## dangling bond on a silicon atom with two Si and one O nearest neighbors, in the vicinity of the interface of the Si(001)/SiO$_2$/HfO$_2$ stack, 0.5 Å into the Si from interface 4, the lower (001) face of Si against SiO2, total charge -1, reaction: Si-H + H in a bond of the channel → bare Si + H2
HSE06 + transition-state theory with a kT/h prefactor results
remark: one path at one site in one model; the bonds that change differ from those named; this method missed its lab check
log₁₀ of the forward reaction rate (s⁻¹) including zero-point energy at 125 °C: -4.7
log₁₀ of the forward reaction rate (s⁻¹) including zero-point energy at 400 °C: 2.7

## alpha-cristobalite SiO$_2$ (101) surface, single silanol coverage 4.9 /nm², reaction O-SiMe3* + BCl3 → O-BCl2* + SiMe3Cl (inhibitor's displacement; following O-H* + SiMe3(NMe2) → O-SiMe3* + HNMe2; the grafted Si is bonded to one O of the surface), 1.63 nm² surface cell
RPBE//r2SCAN+rVV10 results
remark: not checked against measurements
barrier height referenced to the adsorbed state: 2.29 eV
E$_{TS}$ relative to separated reactants: 2.65 eV
energy barrier of the reverse surface reaction, from adsorbed products: 2.79 eV
overall reaction barrier, maximum energy rise from any state to a subsequent state, including product desorption: 2.65 eV

## interstitial O at the Σ11 (113)[1-10] symmetric tilt grain boundary in fluorite CoSi2, number of solute atoms per unit GB area = 2.13 nm⁻²
r2SCAN meta-GGA results
minimum O-Si distance: 1.70 Å
minimum O-Co distance: 1.94 Å
Δδ$_n$ (normal expansion, relative to clean GB): 0.17 Å

## the gas-phase dissociation C6H5Cl → Ph + Cl, parent molecule: chlorobenzene
B2GP-PLYP-D3(BJ)//ωB97X-D3(BJ) results
remark: not checked against measurements
BDE at 0 K: 4.13 eV

## a-Al$_2$O$_3$ with a surface OH coverage of 7.2 per nm², reaction O-H* + MoOCl4 → O-MoOCl3* + HCl at a full inhibitor layer of butylphosphonic acid (bound by BuPO3H2 + OH* → PC4H10O3* + H2O; 5.4 per nm²), less one molecule per cell,, 1.11 nm² supercell
r2SCAN+rVV10 results
remark: not checked against measurements; from a constrained structure, not a true saddle; one patch of a glass that a learned potential made; the reference layer relaxed to a lower form; the slab has a lower form; the true top may be higher
E$_{TS}$ relative to the separated reactants: 0.78 eV
surface reaction barrier starting from the adsorbed state: 1.78 eV
TS energy on the inhibited surface relative to that on the uninhibited surface, each at its best site: 2.05 eV

## InGaZnO$_4$ quenched into the amorphous state at 3 K ps⁻¹, In atom (bonded to 5 O; to 6 O without the defect; 2.35 Å from the defect) at an O vacancy (charge +2; the missing O was bonded to 3 In; nearest metals In at 2.2 Å, In at 2.3 Å, In at 2.4 Å, Zn at 2.8 Å and Ga at 3.4 Å)
r2SCAN meta-GGA results
remark: such values missed their lab check, which had only other elements; a learned potential made the glass; includes a lasting rearrangement of the glass
¹¹⁵In nuclear quadrupole coupling constant (C_Q): -158 MHz
η$_Q$: 0.57

## clean Mo(110), bis(acetylacetonato)dioxomolybdenum adsorbed on a full inhibitor layer of (dimethylamino)trimethylsilane (bound by SiMe3(NMe2) → SiC5H14N* + ½ H2; 2.0 per nm²), less one molecule per cell,, 1.54 nm² supercell
r2SCAN+rVV10 results
shortest O–Mo distance between the molecule and the surface (O in the molecule, Mo in the surface): 1.88 Å
closest-contact distance r$_{min}$ from adsorbate Mo to surface Mo: 2.73 Å
precursor Mo height relative to the top of the undisturbed layer (highest heavy atom): -2.4 Å
net QTAIM (Bader) charge of the adsorbed species: -2.50 e

## amorphous In-Ga-Zn oxide (In:Ga:Zn = 4:1:1), O atom (bonded to 2 In and 1 Ga; to 2 In, 1 Ga and 1 Zn without the defect; 2.49 Å from the defect) at an O vacancy (charge +2; the missing O was bonded to 3 In and 1 Ga; nearest metals Ga at 1.6 Å, In at 2.1 Å, In at 2.5 Å, In at 2.8 Å and In at 3.3 Å)
r2SCAN meta-GGA results
remark: not checked against measurements; a learned potential made the glass; without the cell's charged background, about 0.2 eV higher per unit of positive charge; with the core hole its sign may differ
initial-state contribution to the O 1s binding energy shift from the average over O atoms in the defect-free film: -0.33 eV
O 1s binding energy shift in the initial-state approximation, relative to the same atom without the defect: -0.22 eV

## loss of one Cl atom from adsorbed BHCl$_2$ to the Rh(211) surface, leaving BHCl* and Cl*
r2SCAN+rVV10//rev-vdW-DF2 results
remark: not checked against measurements; the slab's lower magnetic state isn't used
reaction energy E$_{rxn}$, non-interacting separate adsorbates: -1.19 eV

## trigonal LiNbO$_3$, lithium-site indium
r2SCAN with HSE06 band edges results
remark: a further charge may be stable
max. stable charge state q: 2 e
minimum stable charge state: 1 e

## amorphous-phase Si$_3$N$_4$, reaction Si-N + HCl → Si-Cl + H-N of one molecule with one Si-N bond, breaking one 1.65 Å bond, chosen for its low saddle-point energy, between an attacked Si with 4 N ligands and a leaving N linking 3 Si at 118° and 132° to the bond
PBE0-D3(BJ) on r2SCAN+rVV10 geometries results
remark: a learned potential made the glass; the molecule falls apart with no barrier; the attacked bond doesn't fully break
calculated zone-center band gap of the reacted supercell: 4.93 eV

## L10 CuAu [P4/mmm], relaxed using the r2SCAN functional
r2SCAN + Boltzmann transport with a constant mean free path results
remark: not checked against measurements; the lattice has imaginary phonons at 295 K in one or more functionals
relative resistivity change in a transverse magnetic field (orbital effect, averaged over three axes, B times mean free path of 100 T nm): 1.0 %
relative resistivity change in a transverse magnetic field (orbital effect, averaged over three axes, B times mean free path of 1000 T nm): 21 %
longitudinal orbital magnetoresistance Δρ/ρ at Bℓ = 100 T nm, averaged over three axes: 0.11 %
longitudinal orbital magnetoresistance Δρ/ρ at Bℓ = 1000 T nm, averaged over three axes: 1.8 %

## TiSi2 [Cmcm], off-center H on Si's site, the 4c Si site whose nearest neighbor is Si at 2.38 Å
RPBE results
remark: not checked against measurements
defect formation energy relative to the lowest-energy H site at the Ti-rich limit where a native defect becomes spontaneous: 0.00 eV
defect formation energy relative to the lowest-energy H site at the Si-rich limit where a native defect becomes spontaneous: 0.50 eV
ΔE$_f$ relative to the most stable H site (midpoint chemical potentials): 0.00 eV

## gas-phase reaction As(vinyl)3 → AsH(vinyl)2 + C2H2
CCSD(T)//PBE0-D3(BJ) results
remark: not checked against measurements
enthalpy of reaction at 298 K: 154.7 kJ/mol

## amorphous HfO2 with 6.7 OH per nm², benzenethiol adsorbed, 1.19 nm² cell
rev-vdW-DF2//r2SCAN+rVV10 results
remark: not checked against measurements; one patch of a glass that a learned potential made
molecular ΔE$_{ads}$ (negative for binding): -0.89 eV

## MoO(OH)N on β-Mo$_2$N(001) with both Mo and N atoms in the terminating layer
rev-vdW-DF2 results
shortest bond from adsorbate Mo to surface Mo: 2.55 Å
shortest N–Mo bond length between adsorbate and surface: 2.08 Å
shortest O–Mo bond length between adsorbate and surface: 2.02 Å
length of the Mo–N bond in the adsorbed state: 1.84 Å
longest intra-adsorbate Mo-O bond length: 1.91 Å
length of the O–H bond in the adsorbed state: 0.97 Å

## uncovered Ru(0001) compared with a SiOCH surrogate, methylated amorphous SiO$_2$ carrying 2.8 Si-bound CH$_3$ and 1.4 OH per nm², initial uptake of tricarbonyl(1,3-cyclohexadiene)ruthenium after the inhibitor 3-hexyne (100 Pa; a full layer wherever it stays), precursor pressure of 10 Pa
transition-state theory on r2SCAN+rVV10 (no better than guessing on published processes) results
remark: this method missed its lab check on sticking probabilities; first steps on ideal surfaces, not a film's selectivity; one patch of a glass that a learned potential made; the limits are for a further step that takes 1 s or no time; the slab may have a lower form; this approach missed its lab check on selectivity; uptake on Ru(0001) is rough
lower limit of log10 of the uptake-rate ratio Ru(0001)/SiOCH at 150 °C: -4.9
lower limit of log10 of the uptake-rate ratio Ru(0001)/SiOCH at 250 °C: -4.3
lower limit of log10 of the uptake-rate ratio Ru(0001)/SiOCH at 350 °C: -4.1
upper bound of log_10(r_Ru(0001)/r_SiOCH), r = uptake rate, at 150 °C: -3.9
upper bound of log_10(r_Ru(0001)/r_SiOCH), r = uptake rate, at 250 °C: -2.2
upper bound of log_10(r_Ru(0001)/r_SiOCH), r = uptake rate, at 350 °C: -2.6

## the reaction SiCl* → Cl* + Si* on Si-terminated ZrSi2(021) (axes c < a < b)
rev-vdW-DF2 results
remark: this method missed its lab check
barrier height from the adsorbed reactant to the transition state: 0.64 eV

## zinc-blende GaAs [F-43m], P on Ga's site, charge +1, 1 unpaired electron, no free-carrier scattering, 1e20 defects/cm³
r2SCAN + T-matrix and Boltzmann transport results
remark: this method missed its lab check on dopants that give free carriers; leaves out scattering by the defect's spin or reorientation
mean phonon-defect scattering rate at 0.5 THz (mass perturbation only): 0.0033 ns⁻¹
mean phonon-defect scattering rate at 1 THz (mass perturbation only): 0.061 ns⁻¹
mean phonon-defect scattering rate at 1.5 THz (mass perturbation only): 0.41 ns⁻¹
mean phonon-defect scattering rate at 2 THz (mass perturbation only): 2.6 ns⁻¹
mean phonon-defect scattering rate at 3 THz (mass perturbation only): 18 ns⁻¹
mean phonon-defect scattering rate at 4 THz (mass perturbation only): 3.4 ns⁻¹

## third transition state in the aqueous cleavage of the Ge-O bond of GeF3-OSiH3 (a cluster model of SiGe's oxide) by OH⁻, 3 further explicit waters, etchant at 1 mol/L, associative path; at this point: 2 H transfers
B3LYP-D4/C-PCM results
internuclear distance of the scissile Ge–O bond to the leaving group: 1.984 Å
absolute value of the imaginary frequency: 541 cm-1

## gas-phase dissociative ionization e⁻ + (SiH2O)3 → H5O3Si3 (SMILES O1[SiH]O[SiH2]O[SiH2]1) + H⁺ + 2 e⁻, parent molecule: cyclotrisiloxane
PBE0-D3(BJ)//ωB97X-D3(BJ) results
remark: not checked against measurements
minimum energy thermochemically required for the reaction at 0 K: 17.45 eV

## F⁻-mediated splitting of Si(OH)$_3$-OSiH$_3$ (SiO$_2$ model cluster) at its Si–O bond under aqueous conditions, 1 further explicit water, etchant at 1 mol/L, associative path
PBE0-D3(BJ)/SMD//B3LYP-D4 results
remark: this method missed its lab check; the change with temperature is unreliable; with so few waters the separated reactants lie too high, so the etchant seems too reactive
common logarithm of the transition-state theory (TST) rate per bond per second in 1 molar etchant at 80 °C: 6.3

## In-Ga-Zn oxide (amorphous, 2:2:1 metal atomic ratio), O atom (bonded to 2 Ga and 1 Zn; 3.83 Å from the defect) at interstitial H (charge +1; as a hydroxyl; nearest metals Ga at 2.5 Å, Zn at 2.6 Å, In at 2.8 Å, In at 2.8 Å and In at 3.0 Å)
HSE06 on r2SCAN geometries results
remark: such values missed their lab check; a learned potential made the glass
electric quadrupole coupling constant C_Q of the O-17 nucleus: 4.17 MHz

## atomic bromine on the bare NiAl(110) surface, at an adsorbate coverage of 1.08 per square nanometre
RPBE results
remark: the same calculation in r2SCAN+rVV10 missed its lab check
adsorbate binding energy E$_b$ (more negative = stronger binding): -2.49 eV
adsorption energy with respect to 1/2 Br$_2$(g): -1.37 eV